DFT results

crystal  symmetry  functional  result
BaAu$_{2}$GeSe$_{3}$S  P1  r²SCAN+rVV10  number of electrons in occupied 5p states per Ba atom 6.0; normalized first moment of the occupied Ba 5p projected density of states about the VBM -13.57 eV; number of electrons in occupied 5d states per Au atom 9.6; normalized first moment of the occupied Au 5d projected density of states about the VBM -3.67 eV; number of electrons in occupied 4s states per Ge atom 1.3; normalized first moment of the occupied Ge 4s projected density of states about the VBM -10.47 eV
Mg$_{6}$GaSn  P4/mmm  r2SCAN  number of electrons in occupied 4s states per Ga atom 1.7; barycentre of the filled part of the Ga 4s band referenced to the Fermi energy -6.09 eV; number of electrons in occupied 4p states per Ga atom 3.6; barycentre of the filled part of the Ga 4p band referenced to the Fermi energy -2.39 eV; number of electrons in occupied 5s states per Sn atom 1.8; barycentre of the filled part of the Sn 5s band referenced to the Fermi energy -7.47 eV
LaNi$_{2}$SnN  Cmcm  r2SCAN  number of electrons in occupied 5s states per Sn atom 1.4; barycentre of the filled part of the Sn 5s band referenced to the Fermi energy -8.02 eV; number of electrons in occupied 5p states per Sn atom 2.9; barycentre of the filled part of the Sn 5p band referenced to the Fermi energy -3.12 eV; number of electrons in occupied 2p states per N atom 4.1; barycentre of the filled part of the N 2p band referenced to the Fermi energy -3.66 eV
Sc$_{8}$Rh$_{2}$Al  Imm2  r2SCAN  number of electrons in occupied 3d states per Sc atom 1.8; barycentre of the filled part of the Sc 3d band referenced to the Fermi energy -1.60 eV; number of electrons in occupied 4d states per Rh atom 8.4; barycentre of the filled part of the Rh 4d band referenced to the Fermi energy -2.97 eV; number of electrons in occupied 3p states per Al atom 2.9; barycentre of the filled part of the Al 3p band referenced to the Fermi energy -2.16 eV